Computed values

| Compound | Symmetry | System | Theory | Remark | Result |
|---|---|---|---|---|---|
| monoclinic HfO2 | - | Sn dopant on a Hf site, net spin 0 μB at charge 0 and 1 μB at charge -1 | DD-r2SCAN | one charge is never the lowest (negative U); from an extrapolated curve; such values missed their lab check | relaxation energy (charge -1, from the geometry of charge 0) 1.18 eV; Huang Rhys factor (charge -1, from the geometry of charge 0) 25 |
| β-Si3N4 | P63/m | S dopant on a N site, on the N site with 3 Si neighbours at a mean 1.73 Å, net spin 0 μB at charge +1 and 1 μB at charge 0 | r²SCAN | one charge is never the lowest (negative U); from an extrapolated curve; such values missed their lab check | relaxation energy (charge 0, from the geometry of charge +1) 2.01 eV |
| Si | - | N interstitial neighboring a substitutional Sb impurity, net spin 0 μB at charge +2 and 1 μB at charge +1 | HISS | such values missed their lab check | relaxation energy (charge +2, from the geometry of charge +1) 0.19 eV; Huang Rhys factor (charge +2, from the geometry of charge +1) 8.1; effective phonon energy (charge +2, along the +2/+1 configuration coordinate) 23 meV; relaxation energy (charge +1, from the geometry of charge +2) 0.12 eV; Huang Rhys factor (charge +1, from the geometry of charge +2) 4.9; effective phonon energy (charge +1, along the +2/+1 configuration coordinate) 25 meV |
| InGaZnO4 | P2/m | Cr dopant on a Ga site, with its cations ordered, net spin 2 μB at charge +1 and 3 μB at charge 0 | HISS | such values missed their lab check | relaxation energy (charge +1, from the geometry of charge 0) 1.47 eV; Huang Rhys factor (charge +1, from the geometry of charge 0) 37; effective phonon energy (charge +1, along the +1/0 configuration coordinate) 37 meV; relaxation energy (charge 0, from the geometry of charge +1) 1.56 eV; Huang Rhys factor (charge 0, from the geometry of charge +1) 42; effective phonon energy (charge 0, along the +1/0 configuration coordinate) 34 meV |